Simulation summary

ordered MgS0.5Te0.5 in P3m1, #156
functional: PET-MAD-S 1.6 (machine-learned potential)
bulk modulus: 44 GPa

Cd5S4Te in I-4m2, (100) surface, 6.3 Å film
functional: HSE
conduction band minimum below the vacuum level: 3.77 eV

Cd4Zn2S5Te in Cm, #8, neutral V_Cd defect (site 1 of 4), 24-atom supercell
functional: HSE
remark: doubtful: the moment doesn't fit the electron count, so bands are partly filled on this k-mesh
computed largest gap near E_F: 1.737 eV
computed ε(lowest unoccupied) − ε(highest occupied): 0.000 eV
total magnetic moment per cell: 0.983 Bohr magnetons
maximum local spin moment: 0.250 Bohr magnetons

IrCo10Ni3 in P3m1, #156
functional: r²SCAN
density of electronic states g(E) within roughly 0.4 eV on either side of the Fermi level: 0.818 states/eV per atom
spin polarization near the Fermi level: -63.79 %
maximum local spin moment: 2.070 Bohr magnetons

CdAt2 in R-3m
functional: rVV10
bulk modulus: 21 GPa

Mg5Ag4Cu in P4/mmm, neutral Mg vacancy (site 1 of 3), 40-atom cell
functional: BEEF-vdW
density of electronic states g(E) within roughly 0.4 eV on either side of the Fermi level: 0.305 states/eV per atom

ordered Hg0.5Zn0.5Se in I-42d, #122
functional: r²SCAN
average volume per atom: 25.9 Å3/atom

Zr2Pd3NiAl2 in P3m1, (11-20) surface, 4.2 Å film
functional: GGA-PBEsol
surface formation energy: 1.89 J/m^2

NiCuS4 in C2/c
functional: r2SCAN+rVV10
density of electronic states g(E) within roughly 0.4 eV on either side of the Fermi level: 0.491 states/eV per atom

Na2SiN2 in C2/m, #12
functional: LDA
average volume per atom: 14.5 Å3/atom

HfNb2CN2 (110) in I4mm, #107, 4.4 Å thick film
functional: HSE
density of electronic states g(E) within roughly 0.2 eV on either side of the Fermi level: 0.337 states/eV per atom

RbNaCuSb in P21/m, #11
functional: GGA-PBEsol
average volume per atom: 28.6 Å3/atom

Sc4Zr5 (110) in I4/mmm, #139, 13.5 Å thick film
functional: r2SCAN+D3(BJ)+SOC
workfunction: 3.13 eV

La3Cu4P4O2 in I4/mmm, (101) surface, 7.9 Å film
functional: r²SCAN
average nearest-neighbor distance ⟨d_NN⟩: 2.324 angstrom
slab thickness between the outermost nuclei: 7.510 angstrom
shortest nearest-neighbor distance: 2.198 angstrom

TaRh3, (111)-oriented film, approximately 11 Å thick, with Co on the outermost Rh sites
functional: HSE
net magnetization: 0.43 μB per atom

Ti4Pt4GeSi3 in I-42m, Sb substituting for Si (site 2 of 2), 1 in 6
functional: r²SCAN
substitution energy E_sub: 1.33 eV

Fe3B2 (101) in P4/mbm, #127, 5.0 Å thick film
functional: HSE
remark: doubtful: it includes the strain energy of another functional's geometry
surface formation energy: 3.10 J/m^2

ZrVS2Se2 in P-3m1, N substituting for S, 1 in 8
functional: rev-vdW-DF2
density of electronic states g(E) within roughly 0.4 eV on either side of the Fermi level: 0.437 states/eV per atom
spin polarization near the Fermi level: 39.18 %
total magnetic moment per cell: 3.389 Bohr magnetons
maximum local spin moment: 0.968 Bohr magnetons

LaCu7O12 in Im-3, #204, Pt_Cu defect (6-fold site), 1 out of 14
functional: GGA-PBEsol
density of electronic states g(E) within roughly 0.4 eV on either side of the Fermi level: 0.497 states/eV per atom

Al2Ge2O7 in P21/m
functional: HSE
a-axis lattice constant: 4.861 angstrom
b-axis length: 6.866 angstrom
unit-cell parameter c: 7.611 angstrom

Ag2FeSnS4 in Pmn21, #31
functional: GGA-PBEsol
remark: not the ground state
density of electronic states g(E) within roughly 0.4 eV on either side of the Fermi level: 0.346 states/eV per atom
spin polarization near the Fermi level: -73.29 %
maximum local spin moment: 3.120 Bohr magnetons

Hf2SnS4Se2 in P3m1, #156, neutral V_S defect (site 3 of 4), 36-atom supercell
functional: HSE06+D3(BJ)
computed largest gap near E_F: 1.038 eV
computed ε(lowest unoccupied) − ε(highest occupied): 1.038 eV

ordered PbSe0.4Te0.6 (11-20) in R-3m, #166, 8.9 Å thick film
functional: r²SCAN
surface formation energy: 0.27 J/m^2

In2GaN3 in C2221, #20
functional: GGA-PBEsol
computed ε(lowest unoccupied) − ε(highest occupied): 0.078 eV